DFT results

According to PET-MAD-S 1.6 (machine-learned potential), C4Pb7Si (P3m1, trigonal) has a ΔHf of 0.83 eV/atom.